Simulation summary

According to r²SCAN on PBEsol geometries, randomly placed Cu atoms on Al sites in Al (#225) (N_defects/N_sites = 12.0/100) has a rough proportion of the projected density of states (PDOS) at the Fermi energy due to aluminum of 69 % and a rough proportion of the projected density of states (PDOS) at the Fermi energy due to copper of 31 %.